First-principles data

According to HSE06 ΔSCF on r²SCAN+rVV10 geometries, an In atom (in C10H14InO4; bonded to 4 O, and to 2 O of the surface) of the adsorbed product of the step O-H* + In(acac)3 → O-In(acac)2* + Hacac on amorphous InGaZnO4 surface at a coverage of 6.9 OH per nm² (coverage 0.86 × 10¹⁴ cm⁻²) (remark: not checked against measurements; one small patch, and a learned potential made the glass; the surface is metastable, as it has a lower form; the product may have lower forms) has a core-level In 3d5/2 binding-energy shift (relative to In bonded to 6 O in gaseous In(acac)3) of -0.25 eV.